Relaxed structures from a DFT study of interstitial O at the Σ3 (112)[1-10] symmetric tilt grain boundary in rock-salt TiN

They can include metastable forms and reference structures, such as a clean host or a free molecule. Learned potentials proposed many of the starting structures, and made any amorphous part.

A slab (N120OTi120), relaxed in r2SCAN with the first 40 atoms held:
241
Lattice="5.9852 7.3304 0 -5.9852 7.3304 0 0 0 39.68" pbc="T T F"
N 0.75 2.449 18.361
N -2.242 9.779 18.361
N 0.75 9.779 18.361
N 3.743 9.779 18.361
Ti -2.242 6.079 18.452
Ti 0.75 6.079 18.452
Ti 3.743 6.079 18.452
Ti 0.75 13.409 18.452
Ti -0.746 1.208 19.021
Ti -3.738 8.538 19.021
Ti -0.746 8.538 19.021
Ti 2.247 8.538 19.021
N -3.738 4.833 19.073
N -0.746 4.833 19.073
N 2.247 4.832 19.073
N -0.746 12.163 19.073
Ti -2.242 3.813 20.274
Ti 0.75 3.812 20.274
N -5.235 7.529 20.27
N -2.242 7.529 20.27
N 0.75 7.529 20.27
N 3.743 7.529 20.27
Ti -2.242 11.143 20.274
Ti 0.75 11.143 20.274
Ti -0.746 1.197 21.525
N -3.738 4.823 21.477
N -0.746 4.823 21.477
N 2.247 4.823 21.477
Ti -3.738 8.526 21.525
Ti -0.746 8.527 21.525
Ti 2.247 8.527 21.525
N -0.746 12.153 21.477
Ti -2.242 6.064 22.105
Ti 0.75 6.064 22.105
Ti 3.743 6.064 22.105
Ti 0.75 13.394 22.105
N 0.75 2.441 22.181
N -2.242 9.771 22.181
N 0.75 9.771 22.181
N 3.743 9.771 22.181
N -2.244 4.749 6.505
N 0.749 4.749 6.505
N 3.741 4.749 6.505
N 0.749 12.08 6.505
Ti -0.748 3.74 7.164
Ti 2.245 3.74 7.164
Ti -0.748 11.07 7.164
Ti 2.245 11.07 7.164
N 0.749 2.361 7.962
Ti -2.244 5.986 7.98
Ti 0.749 5.986 7.98
Ti 3.741 5.986 7.98
N -2.244 9.691 7.962
N 0.749 9.691 7.962
N 3.742 9.691 7.962
Ti 0.749 13.316 7.98
Ti -0.748 1.244 8.804
N -3.74 4.859 8.835
N -0.748 4.859 8.835
N 2.245 4.859 8.835
Ti -3.741 8.574 8.804
Ti -0.748 8.574 8.804
Ti 2.245 8.574 8.804
N -0.748 12.19 8.835
N -5.236 7.306 9.666
N -2.244 7.306 9.666
N 0.749 7.306 9.666
N 3.742 7.306 9.666
Ti -2.244 3.633 9.751
Ti 0.749 3.633 9.751
Ti -2.244 10.963 9.751
Ti 0.749 10.963 9.751
N -0.747 2.374 10.54
Ti -3.741 6.089 10.546
Ti -0.748 6.089 10.546
Ti 2.244 6.089 10.546
N -3.74 9.704 10.54
N -0.747 9.704 10.541
N 2.245 9.704 10.541
Ti -0.748 13.42 10.546
Ti 0.749 1.162 11.395
N -2.243 4.855 11.435
N 0.749 4.855 11.435
N 3.742 4.855 11.435
Ti -2.244 8.492 11.395
Ti 0.749 8.492 11.395
Ti 3.742 8.492 11.396
N 0.749 12.185 11.435
Ti -0.748 3.615 12.298
Ti 2.245 3.615 12.298
N -3.74 7.286 12.283
N -0.747 7.286 12.283
N 2.245 7.286 12.283
N 5.238 7.286 12.283
Ti -0.748 10.945 12.298
Ti 2.245 10.945 12.298
N 0.749 2.395 13.141
Ti -2.244 6.052 13.15
Ti 0.749 6.052 13.15
N -2.243 9.725 13.141
N 0.749 9.725 13.141
N 3.742 9.725 13.141
Ti 3.741 6.052 13.15
Ti 0.749 13.382 13.15
Ti -0.746 1.19 14.017
N -3.74 4.849 14.022
N -0.747 4.849 14.022
N 2.246 4.849 14.022
Ti -3.738 8.52 14.017
Ti -0.746 8.52 14.017
Ti 2.247 8.52 14.017
N -0.747 12.179 14.022
Ti -2.242 3.622 14.861
Ti 0.75 3.622 14.861
N -5.235 7.28 14.865
N -2.242 7.28 14.865
N 0.75 7.28 14.865
N 3.743 7.28 14.865
Ti -2.242 10.952 14.861
Ti 0.75 10.952 14.861
N -0.746 2.405 15.724
N -3.739 9.736 15.724
N -0.746 9.736 15.724
N 2.246 9.736 15.724
Ti -3.738 6.083 15.78
Ti -0.746 6.083 15.78
Ti 2.247 6.083 15.78
Ti -0.746 13.413 15.78
Ti 0.751 1.177 16.569
N -2.242 4.862 16.621
N 0.75 4.862 16.621
N 3.743 4.862 16.621
Ti -2.242 8.507 16.569
Ti 0.751 8.507 16.569
Ti 3.743 8.507 16.569
N 0.75 12.192 16.621
Ti -0.746 3.625 17.488
Ti 2.247 3.626 17.488
N -3.739 7.269 17.475
N -0.746 7.269 17.475
N 2.246 7.269 17.475
N 5.239 7.269 17.475
Ti -0.746 10.956 17.487
Ti 2.247 10.956 17.488
Ti -0.746 3.611 23.059
Ti 2.248 3.61 23.059
N -3.739 7.26 23.071
N -0.747 7.259 23.073
N 2.247 7.258 23.073
N 5.24 7.26 23.071
Ti -0.746 10.939 23.061
Ti 2.248 10.939 23.061
N 0.75 4.849 23.928
N -2.243 4.85 23.928
N 3.744 4.85 23.928
N 0.75 12.182 23.928
Ti 0.751 1.173 23.976
Ti -2.24 8.501 23.971
Ti 0.751 8.5 23.97
Ti 3.741 8.501 23.971
N -0.747 2.392 24.827
Ti -3.737 6.081 24.762
Ti -0.745 6.078 24.764
Ti 2.247 6.077 24.763
N -3.738 9.723 24.827
N -0.745 9.725 24.825
N 2.245 9.725 24.824
Ti -0.746 13.412 24.762
Ti -2.237 3.614 25.69
Ti 0.75 3.615 25.689
N -5.235 7.267 25.683
N -2.242 7.268 25.682
N 0.75 7.271 25.677
N 3.742 7.268 25.682
Ti -2.248 10.944 25.69
Ti 0.75 10.949 25.685
Ti -0.745 1.161 26.537
N -3.74 4.836 26.523
N -0.746 4.841 26.52
N 2.245 4.841 26.52
Ti -3.741 8.491 26.537
Ti -0.751 8.497 26.533
Ti 2.25 8.496 26.533
N -0.746 12.166 26.522
N 0.749 2.389 27.408
Ti -2.247 6.035 27.392
Ti 0.749 6.035 27.394
Ti 3.745 6.035 27.392
N -2.246 9.72 27.406
N 0.749 9.718 27.4
N 3.745 9.72 27.406
Ti 0.749 13.373 27.397
N -0.746 7.286 28.248
N 2.244 7.286 28.248
Ti -0.748 3.61 28.271
Ti 2.246 3.61 28.272
N -3.741 7.289 28.252
N 5.24 7.289 28.252
Ti -0.742 10.923 28.281
Ti 2.24 10.923 28.28
Ti 0.749 1.199 29.145
N -2.243 4.811 29.13
N 0.749 4.814 29.134
N 3.741 4.811 29.13
Ti -2.247 8.519 29.131
Ti 0.748 8.528 29.138
Ti 3.744 8.52 29.131
N 0.749 12.142 29.137
Ti -3.725 6.059 29.929
Ti -0.734 6.052 29.933
Ti 2.232 6.052 29.932
Ti -0.763 13.39 29.929
N -0.747 2.394 30.026
N -3.74 9.725 30.026
N -0.753 9.727 30.016
N 2.251 9.727 30.016
Ti -2.246 3.674 30.834
N 0.749 7.296 30.849
Ti -2.241 11.004 30.834
Ti 0.749 10.997 30.847
Ti 0.749 3.659 30.924
N -5.236 7.282 30.862
N -2.242 7.286 30.854
N 3.739 7.287 30.854
N -3.74 4.777 31.716
N -0.751 4.811 31.695
N 2.25 4.811 31.695
Ti -0.769 8.4 31.707
Ti 2.266 8.4 31.707
N -0.747 12.107 31.716
Ti -0.68 1.122 31.831
Ti -3.808 8.453 31.832
O 0.749 2.301 32.385
Ti -2.249 6.147 32.501
Ti 3.745 6.147 32.501
Ti 0.748 6.167 32.514
Ti 0.748 13.432 32.489
N -3.745 7.129 33.188
N 5.243 7.129 33.188
N -0.754 7.171 33.172
N 2.252 7.171 33.172

A slab (N120OTi120), relaxed in r2SCAN with the first 40 atoms held:
241
Lattice="5.9852 7.3304 0 -5.9852 7.3304 0 0 0 39.68" pbc="T T F"
N 0.75 2.449 18.361
N -2.242 9.779 18.361
N 0.75 9.779 18.361
N 3.743 9.779 18.361
Ti -2.242 6.079 18.452
Ti 0.75 6.079 18.452
Ti 3.743 6.079 18.452
Ti 0.75 13.409 18.452
Ti -0.746 1.208 19.021
Ti -3.738 8.538 19.021
Ti -0.746 8.538 19.021
Ti 2.247 8.538 19.021
N -3.738 4.833 19.073
N -0.746 4.833 19.073
N 2.247 4.832 19.073
N -0.746 12.163 19.073
Ti -2.242 3.813 20.274
Ti 0.75 3.812 20.274
N -5.235 7.529 20.27
N -2.242 7.529 20.27
N 0.75 7.529 20.27
N 3.743 7.529 20.27
Ti -2.242 11.143 20.274
Ti 0.75 11.143 20.274
Ti -0.746 1.197 21.525
N -3.738 4.823 21.477
N -0.746 4.823 21.477
N 2.247 4.823 21.477
Ti -3.738 8.526 21.525
Ti -0.746 8.527 21.525
Ti 2.247 8.527 21.525
N -0.746 12.153 21.477
Ti -2.242 6.064 22.105
Ti 0.75 6.064 22.105
Ti 3.743 6.064 22.105
Ti 0.75 13.394 22.105
N 0.75 2.441 22.181
N -2.242 9.771 22.181
N 0.75 9.771 22.181
N 3.743 9.771 22.181
N -2.244 4.749 6.506
N 0.749 4.749 6.506
N 3.741 4.749 6.506
N 0.749 12.079 6.505
Ti -0.748 3.739 7.164
Ti 2.245 3.739 7.164
Ti -0.748 11.07 7.164
Ti 2.245 11.07 7.164
N 0.749 2.36 7.962
Ti -2.244 5.985 7.98
Ti 0.749 5.985 7.98
Ti 3.741 5.985 7.98
N -2.244 9.691 7.962
N 0.749 9.691 7.962
N 3.742 9.691 7.962
Ti 0.749 13.316 7.98
Ti -0.748 1.243 8.804
N -3.74 4.859 8.836
N -0.747 4.859 8.836
N 2.245 4.859 8.836
Ti -3.741 8.574 8.804
Ti -0.748 8.574 8.804
Ti 2.245 8.574 8.804
N -0.747 12.189 8.836
N -5.236 7.305 9.666
N -2.244 7.305 9.666
N 0.749 7.305 9.666
N 3.742 7.305 9.666
Ti -2.244 3.632 9.751
Ti 0.749 3.632 9.751
Ti -2.244 10.963 9.751
Ti 0.749 10.963 9.751
N -0.747 2.374 10.541
Ti -3.741 6.089 10.546
Ti -0.748 6.089 10.546
Ti 2.245 6.089 10.546
N -3.74 9.704 10.541
N -0.747 9.704 10.541
N 2.245 9.704 10.541
Ti -0.748 13.419 10.546
Ti 0.749 1.161 11.396
N -2.243 4.854 11.435
N 0.749 4.854 11.435
N 3.742 4.854 11.435
Ti -2.243 8.492 11.395
Ti 0.749 8.492 11.396
Ti 3.742 8.492 11.395
N 0.749 12.185 11.435
Ti -0.748 3.614 12.298
Ti 2.245 3.614 12.298
N -3.74 7.286 12.283
N -0.747 7.286 12.283
N 2.245 7.286 12.283
N 5.238 7.286 12.283
Ti -0.748 10.945 12.298
Ti 2.245 10.945 12.298
N 0.749 2.395 13.141
Ti -2.244 6.051 13.15
Ti 3.741 6.051 13.15
N -2.243 9.725 13.141
N 0.749 9.725 13.141
N 3.742 9.725 13.141
Ti 0.749 6.051 13.15
Ti 0.749 13.382 13.15
Ti -0.746 1.19 14.017
N -3.74 4.849 14.022
N -0.747 4.849 14.022
N 2.246 4.849 14.022
Ti -3.739 8.52 14.017
Ti -0.746 8.52 14.017
Ti 2.247 8.52 14.017
N -0.747 12.179 14.022
Ti -2.242 3.622 14.861
Ti 0.75 3.622 14.861
N -5.235 7.28 14.865
N -2.242 7.28 14.865
N 0.75 7.28 14.865
N 3.743 7.28 14.865
Ti -2.242 10.952 14.861
Ti 0.75 10.952 14.861
N -0.746 2.405 15.724
N -3.739 9.735 15.724
N -0.746 9.735 15.724
N 2.246 9.735 15.724
Ti -3.738 6.083 15.78
Ti -0.746 6.082 15.78
Ti 2.247 6.082 15.78
Ti -0.746 13.413 15.78
Ti 0.751 1.176 16.569
N -2.242 4.862 16.621
N 0.75 4.862 16.621
N 3.743 4.862 16.621
Ti -2.242 8.507 16.569
Ti 0.751 8.507 16.569
Ti 3.743 8.507 16.569
N 0.75 12.192 16.621
Ti -0.746 3.625 17.488
Ti 2.247 3.626 17.488
N -3.739 7.269 17.475
N -0.746 7.269 17.475
N 2.246 7.269 17.475
N 5.239 7.269 17.475
Ti -0.746 10.955 17.487
Ti 2.247 10.956 17.488
Ti -0.746 3.611 23.062
Ti 2.247 3.611 23.061
N -3.74 7.261 23.072
N -0.746 7.26 23.072
N 2.246 7.26 23.072
N 5.239 7.261 23.072
Ti -0.745 10.94 23.059
Ti 2.246 10.94 23.059
N -2.242 4.851 23.928
N 0.75 4.851 23.929
N 3.742 4.851 23.929
N 0.75 12.184 23.926
Ti 0.75 1.174 23.974
Ti -2.242 8.502 23.976
Ti 0.75 8.504 23.966
Ti 3.743 8.502 23.975
N -0.745 2.392 24.828
Ti -3.735 6.08 24.763
Ti -0.742 6.081 24.763
Ti 2.244 6.081 24.763
N -3.74 9.723 24.828
N -0.747 9.726 24.825
N 2.247 9.726 24.825
Ti -0.747 13.41 24.762
Ti -2.237 3.619 25.683
Ti 0.75 3.62 25.689
N -5.235 7.268 25.681
N -2.243 7.268 25.681
N 0.75 7.269 25.681
N 3.742 7.268 25.682
Ti -2.248 10.949 25.683
Ti 0.75 10.949 25.691
Ti -0.747 1.162 26.54
N -3.739 4.839 26.52
N -0.747 4.837 26.527
N 2.245 4.837 26.527
Ti -3.741 8.492 26.54
Ti -0.748 8.49 26.53
Ti 2.245 8.492 26.53
N -0.747 12.169 26.52
N 0.749 2.393 27.406
Ti -2.25 6.037 27.382
Ti 0.749 6.039 27.407
Ti 3.748 6.036 27.381
N -2.242 9.724 27.404
N 0.749 9.731 27.384
N 3.74 9.724 27.404
Ti 0.749 13.375 27.395
Ti -0.749 3.594 28.297
Ti 2.248 3.594 28.297
N -3.735 7.287 28.254
N -0.746 7.286 28.251
N 2.245 7.286 28.251
N 5.234 7.287 28.254
Ti -0.745 10.933 28.281
Ti 2.244 10.934 28.281
Ti 0.748 1.189 29.136
N -2.237 4.81 29.144
N 0.749 4.805 29.144
N 3.735 4.81 29.144
Ti -2.236 8.518 29.138
Ti 3.731 8.518 29.138
Ti 0.747 8.558 29.115
N 0.749 12.135 29.138
Ti -3.745 6.051 29.928
Ti -0.743 13.381 29.928
N -0.75 2.397 30.026
Ti -0.72 6.072 29.957
Ti 2.217 6.072 29.957
N -3.737 9.727 30.026
N -0.749 9.732 30.015
N 2.247 9.732 30.015
N 0.749 7.306 30.767
Ti -2.254 3.679 30.874
Ti 0.749 3.702 30.853
N -5.236 7.283 30.852
N -2.235 7.279 30.863
N 3.733 7.279 30.863
Ti -2.233 11.009 30.874
Ti 0.749 10.994 30.859
Ti -0.755 1.062 31.709
N -3.742 4.773 31.712
N -0.758 4.788 31.693
N 2.257 4.788 31.693
Ti -0.694 8.346 31.736
Ti 2.191 8.346 31.736
Ti -3.733 8.392 31.71
N -0.745 12.103 31.712
Ti 0.748 13.48 32.523
Ti -2.217 6.158 32.552
Ti 3.714 6.159 32.553
Ti 0.749 5.832 33.031
N -3.751 7.166 33.165
N -0.794 7.183 33.184
N 2.292 7.184 33.184
N 5.249 7.167 33.166
O 0.75 4.875 34.346
